{"compound": "silicon ad-atom on a single freestanding sheet of 2H-phase MoS2", "method": "dielectric-dependent range-separated hybrid r2SCAN", "remark": "such values missed their lab check", "acceptor level (0/-1) above E_v [eV]": 2.85, "acceptor level (0/-1) below E_c [eV]": -0.09, "absolute (0/-1) transition level (vacuum level = 0) [eV]": -3.81}
{"compound": "beta-Si3N4", "space_group": "P63/m", "system": "Ce on Si's site", "method": "r2SCAN with HSE06 band edges", "remark": "less sure for a partly filled d or f shell; the host's gap may be too narrow; not checked against measurements", "acceptor level (0/-1) above E_v [eV]": 3.35, "acceptor level (0/-1) below E_c [eV]": 2.42}